DFT results

antipolar orthorhombic (Pbca) ZrO2 with Ga on 6.25% of the cation sites and compensating vacancies on 1.56% of the O sites, clamped to the polar phase's (001) plane at +3% biaxial strain, in its own lowest orientation, one quasi-random Zr30Ga2O63 cell | r2SCAN+rVV10 | ECN of Ga: 4.7 | mean bond distance of Ga to its bonded neighbours: 1.988 Å | ECN of Zr: 6.7 | mean bond distance of Zr to its bonded neighbours: 2.163 Å | ECN of O: 3.3 | mean bond distance of O to its bonded neighbours: 2.150 Å